Computed values

With r2SCAN+D3(BJ), we obtain for C10H4Cl4N2O2 (No. 15) (at a pressure of 3 GPa) a unit-cell edge length a of 17.15 Å, a lattice parameter b of 3.845 Å, a cell length c of 17.03 Å, a crystallographic density D_x of 2.142 g cm⁻³, a nearest-neighbor distance averaged over all atoms of 1.345 Å and a minimum first-shell distance around C of 1.081 Å. With r²SCAN, we obtain for Ca2LaNbO6 (No. 14) ([001] axis strained uniaxially by -1%) a unit-cell edge length a of 5.649 Å, a lattice parameter b of 6.017 Å, a cell length c of 9.857 Å, a crystallographic density D_x of 4.866 g cm⁻³, a nearest-neighbor distance averaged over all atoms of 2.099 Å and a minimum first-shell distance around Nb of 1.981 Å.